Simulation summary

Calculations on the band of the O-H stretch of weakly hydrogen-bonded OH bonded to Si (the lower in wavenumber of 2 such; 2 modes per cell) at the reacting site before the step O-H* + HfI4 → O-HfI3* + HI on OH-terminated α-cristobalite SiO₂(101) with 4.9 single Si-OH groups per nm² (simulation cell of 1.6 nm²) with r2SCAN+rVV10 (remark: such values missed their lab check in r2SCAN+rVV10) yield a harmonic vibrational frequency (intensity-weighted average) of 3697 1/cm and a harmonic frequency with H replaced by D of 2693 1/cm.